First-principles data

With r2SCAN, we obtain for InP (space group P63mc) (wurtzite structure, in shear on (0001) along [2-1-10], other stresses relaxed) a length of the most stretched In–P bond at 35% shear strain of 2.661 Å.